With HSE06, we obtain for TiNa2S3 (space group C2/m) a calculated minimum direct band gap of 2.27 eV and a calculated Eg^SOC of 2.05 eV. Calculations on CsTh2P3O12 (space group C2/c) with r2SCAN yield a calculated minimum direct band gap of 5.25 eV and a calculated Eg^SOC of 5.23 eV. Calculations on Th3CmO8 (space group R-3m) with HSE06 yield a calculated minimum direct band gap of 0.32 eV. Calculations on La2CaF8 (space group C2/m) with HSE06 yield a calculated minimum direct band gap of 9.70 eV and a calculated Eg^SOC of 9.66 eV. Calculations on Cs3Pb2C3O9I (space group C2/m) with HSE06 yield a calculated minimum direct band gap of 4.58 eV, a calculated Eg^SOC of 3.98 eV and a calculated min. direct gap (incl. SOC) of 4.11 eV. With HSE06, we obtain for MgMnGe2O6 (space group C2/c) a calculated minimum direct band gap of 2.96 eV. With HSE06, we obtain for BSeS (space group P-1) a calculated minimum direct band gap of 2.87 eV and a calculated Eg^SOC of 2.66 eV. With HSE06, we obtain for lithium hexafluorotitanate (space group P42/mnm) a calculated minimum direct band gap of 6.79 eV and a calculated Eg^SOC of 6.78 eV. With HSE06, we obtain for GeOSe (space group P-4) a calculated minimum direct band gap of 2.73 eV and a calculated Eg^SOC of 2.67 eV. With r2SCAN, we obtain for GaMnCuS4 (space group P4122) a calculated minimum direct band gap of 0.60 eV. Calculations on AgLiTeCl6 (space group P-31c) with HSE06 yield a calculated minimum direct band gap of 3.28 eV, a calculated Eg^SOC of 2.89 eV and a calculated min. direct gap (incl. SOC) of 3.07 eV. Calculations on MoLaN3 (space group Ama2) with HSE06 yield a calculated minimum direct band gap of 1.91 eV and a calculated Eg^SOC of 1.83 eV. Calculations on Sr2YCu2NiO7 (space group Ima2) with HSE06 yield a calculated minimum direct band gap of 2.22 eV. With r2SCAN+rVV10, we obtain for Sr3Ba2As4 (space group P21/c) a calculated minimum direct band gap of 1.06 eV. With HSE06, we obtain for IrRuSr2O6 (space group R-3) a calculated minimum direct band gap of 0.85 eV. Calculations on C7H11NNiO8 (space group P-1) with HSE06 yield a calculated minimum direct band gap of 3.84 eV.